| compound | system | functional | remark | result |
|---|---|---|---|---|
| hydroxylated m-HfO2(-111) with 2.3 terminal and 2.3 bridging OH groups per nm² | band of the O-H stretch of hydrogen-bonded OH bonded to two Hf (the highest in wavenumber of 3 such; one mode per cell) at the reacting site after the step (O)2HfCl2* + H2O → (O)2HfCl(OH)* + HCl (earlier: HfCl4 binds at O-H and loses Cl as HCl, then the grafted group loses Cl as HCl to another O-H), lateral cell size 1.3 nm² | PBEsol | the product may have lower forms | average bond length for the stretching mode 1.000 Å |
| clean Si(001)-2×1 | band of the Si-Si stretch of SiH2 bonded to C and Si (mixed with the motion of the slab's own bonds; one mode per cell) at the reacting site after the step SiH3CH3(g) → SiH2CH3* + H* (at the two atoms of one dimer (bare Si and bare Si)), 2.4 nm² cell | r2SCAN+rVV10 | the product may have lower forms | average bond length for the stretching mode 2.339 Å; Cartesian force constant of the bonded pair projected onto the bond axis 8.9 eV/Å²; proportion of the band due to the named motion 56 % |
| β-Si3N4(0001) with 6.0 NH2 and 6.0 NH per nm² | band of the N-H stretch of hydrogen-bonded NH bonded to two Si (the higher in wavenumber of 2 such; one mode per cell) at the reacting site after the step N-H* + Si(nPr)Cl3 → N-Si(nPr)Cl2* + HCl, 1.5 nm² cell | r2SCAN+rVV10 | the product may have lower forms | average bond length for the stretching mode 1.025 Å; Cartesian force constant of the bonded pair projected onto the bond axis 36.4 eV/Å²; hydrogen-bonding distance r(H···N) 2.13 Å |
| OH-terminated α-cristobalite SiO2(101) with 4.9 single Si-OH groups per nm² | band of the symmetric C-H stretch of CH3 bonded to C (one mode per cell) at the reacting site after the step O-H* + Ru(EtCp)(dmpd) → O-Ru(EtCp)* + Hdmpd (dmpd = 2,4-dimethylpentadienyl), lateral cell size 1.6 nm² | r2SCAN+rVV10 | the product may have lower forms | average bond length for the stretching mode 1.093 Å; Cartesian force constant of the bonded pair projected onto the bond axis 29.9 eV/Å² |
| hydroxylated α-Al2O3(0001) (15.3 bridging OH/nm²) | band of the O-H stretch of hydrogen-bonded OH bonded to two Al (the lower in wavenumber of 2 such; one mode per cell) at the reacting site after the step O-H* + Hf(OMe)4 → O-Hf(OMe)3* + MeOH, lateral cell size 1.4 nm² | PBEsol | the product may have lower forms | average bond length for the stretching mode 1.004 Å |
| bare AlN(10-10) | band of the antisymmetric C-H stretch of CH3 bonded to Si (the lower in wavenumber of 2 such; 2 modes per cell) at the reacting site after the step SiMe3(NMe2) → SiMe3* + NMe2*, lateral cell size 0.9 nm² | PBEsol | the product may have lower forms | average bond length for the stretching mode 1.104 Å |